{"compound": "clean (100) face of germanium with p(2×2)-ordered buckled dimers", "system": "band of the torsion of CH3 bonded to N (mixed with the skeletal bend at Hf bonded to two Ge and three N; 4 modes per cell) at the reacting site after the step Hf(NMe2)4 → Hf(NMe2)3* + NMe2*, supercell cross-section 1.3 nm²", "method": "GGA-PBEsol", "remark": "not checked against measurements; another conformer than in r2SCAN+rVV10; the product may have lower forms; rough, from few k-points", "absolute IR intensity A per cell (E ∥ surface, both directions summed) [km/mol]": 89}
{"compound": "amorphous phase of Ti45Al30O25", "system": "melt-quenched, static structure", "method": "PBEsol + Kubo-Greenwood", "remark": "the same calculation in r2SCAN missed its lab check on glasses; a learned potential made the glass", "residual electrical resistivity [uOhm cm]": 232}